{"formula": "glassy InGaZnO4", "case": "reaction In-O + HCl → In-Cl + H-O of one molecule with one In-O bond, at one 2.2 Å bond picked as typical, with the attacked In bonded to 5 O, and the leaving O to 2 Zn and 2 In at angles of 103°, 104° and 105° to the bond, in the product", "xc": "r2SCAN+rVV10", "remark": "a learned potential made the glass; other bonds change too; the molecule falls apart with no barrier", "distance from the attacked In to the leaving O [Å]": 3.74, "distance from the attacked In to the molecule's Cl [Å]": 2.64, "distance from the molecule's Cl to the transferred H [Å]": 3.05, "distance from the leaving O to the transferred H [Å]": 0.98}